Calculated properties

## Ru(0001) (clean surface), reaction [C5H14NSi]* + AlCl3 → Cl* + [C5H14NSi]AlCl2* at a full inhibitor layer of (dimethylamino)trimethylsilane (bound by SiMe3(NMe2) → SiC5H14N* + ½ H2; 1.9 per nm²), in-plane cell area 1.57 nm², pressure of the gas 10 Pa
transition-state theory on optB88-vdW//r2SCAN+rVV10 results
remark: not checked against measurements; from a constrained structure, not a true saddle; other bonds change too; with estimated vibrations
log10 of the net rate per site in s⁻¹ at 150 °C, ignoring competing reactions: -10.6
log10 of the net rate per site in s⁻¹ at 250 °C, ignoring competing reactions: -6.1
log10 of the net rate per site in s⁻¹ at 350 °C, ignoring competing reactions: -4.1

## amorphous Al2O3 with 7.2 OH per 100 Å² of surface, reaction O-[C3H9Si]* + Ru(EtCp)2 → O-Ru(EtCp)* + [C3H9Si]EtCp (Ru(EtCp)2 = bis(ethylcyclopentadienyl)ruthenium) at a full inhibitor layer of (dimethylamino)trimethylsilane (bound by SiMe3(NMe2) + H* → SiC3H9* + C2H7N; 2.7 per nm²), less one molecule per cell,, in-plane cell area 1.11 nm², pressure of the gas 10 Pa
transition-state theory on optB88-vdW//r2SCAN+rVV10 results
remark: not checked against measurements; one patch of a glass that a learned potential made; the slab has a lower form; with estimated vibrations
log10 of the net rate per site in s⁻¹ at 150 °C, ignoring competing reactions: -34.0
log10 of the net rate per site in s⁻¹ at 250 °C, ignoring competing reactions: -26.8
log10 of the net rate per site in s⁻¹ at 350 °C, ignoring competing reactions: -22.0

## amorphous SiO2 with 4.1 OH per 100 Å² of surface, reaction O-H* + HfCp2Me2 → O-Hf(C5H5)2Me* + CH4 (HfCp2Me2 = bis(cyclopentadienyl)dimethylhafnium) at a full inhibitor layer of butylphosphonic acid (bound by BuPO3H2 + OH* → PC4H10O3* + H2O; 3.4 per nm²), in-plane cell area 1.45 nm², pressure of the gas 10 Pa
transition-state theory on HSE06-D3(BJ)//r2SCAN+rVV10 results
remark: not checked against measurements; from a constrained structure, not a true saddle; one patch of a glass that a learned potential made; the final products' energy is unknown; the slab has a lower form; with estimated vibrations
log10 of the net rate per site in s⁻¹ at 150 °C, ignoring competing reactions: -35.9
log10 of the net rate per site in s⁻¹ at 250 °C, ignoring competing reactions: -29.4
log10 of the net rate per site in s⁻¹ at 350 °C, ignoring competing reactions: -25.0

## hydroxylated m-HfO2(-111) (2.3 terminal OH/nm², 2.3 bridging OH/nm²), reaction O-H* + SiMe3(NMe2) → O-SiMe3* + HNMe2 (SiMe3(NMe2) = (dimethylamino)trimethylsilane), in-plane cell area 1.31 nm², pressure of the gas 10 Pa
transition-state theory on HSE06-D3(BJ)//r2SCAN+rVV10 results
remark: r2SCAN+rVV10 missed its lab check on sticking probabilities; the adsorbed and transition states count from slightly different forms of the surface; the reference surface relaxed to a lower form
log10 of the net rate per site in s⁻¹ at 150 °C, ignoring competing reactions: 1.8
log10 of the net rate per site in s⁻¹ at 250 °C, ignoring competing reactions: 0.9
log10 of the net rate per site in s⁻¹ at 350 °C, ignoring competing reactions: 0.2
log10 of the net rate per site in s⁻¹ at 450 °C, ignoring competing reactions: -0.2

## β-Si3N4(0001) with mixed OH/NH termination (6.0 and 6.0 groups per nm², respectively), reaction O-H* + MoO2(acac)2 → O-MoO2(acac)* + Hacac (MoO2(acac)2 = bis(acetylacetonato)dioxomolybdenum), in-plane cell area 1.50 nm², pressure of the gas 10 Pa
transition-state theory on r2SCAN+rVV10 results
remark: this method missed its lab check on sticking probabilities; the slab has a lower form
log10 of the net rate per site in s⁻¹ at 150 °C, ignoring competing reactions: 3.8
log10 of the net rate per site in s⁻¹ at 250 °C, ignoring competing reactions: 3.0
log10 of the net rate per site in s⁻¹ at 350 °C, ignoring competing reactions: 2.0
log10 of the net rate per site in s⁻¹ at 450 °C, ignoring competing reactions: 1.4

## bare W(110), reaction Hf(NMe2)4 → Hf(NMe2)3* + NMe2* (Hf(NMe2)4 = tetrakis(dimethylamido)hafnium) at a full inhibitor layer of bis(dimethylamino)dimethylsilane (bound by SiMe2(NMe2)2 → SiC4H12N* + C2H6N*; 1.3 per nm²), 1.48 nm² cell, gas at 10 Pa
transition-state theory on optB88-vdW//r2SCAN+rVV10 results
remark: not checked against measurements; an unconfirmed saddle; the inhibitors move aside, over an unknown barrier; the product can fall back, so it assumes a further step that takes 1 s; with estimated vibrations
log10 of the net rate per site in s⁻¹ at 150 °C, ignoring competing reactions: -29.6
log10 of the net rate per site in s⁻¹ at 250 °C, ignoring competing reactions: -27.7
log10 of the net rate per site in s⁻¹ at 350 °C, ignoring competing reactions: -26.4